DFT results

DFT-PBEsol run on tetragonal (P42/nmc) Hf0.75Zr0.25O2 with Si on 3.12% of the cation sites, stress-free, one quasi-random Hf23Zr8SiO64 cell (remark: not checked against measurements) finished: mean optical permittivity = 5.23
DFT-PBEsol run on Al/F co-substituted polar orthorhombic Hf0.5Zr0.5O2, Al at 6.25% of the cation sublattice and F at 3.12% of the anion sublattice, zero stress, one Hf15Zr15Al2O62F2 special quasirandom structure (SQS) (remark: not checked against measurements) finished: mean optical permittivity = 5.14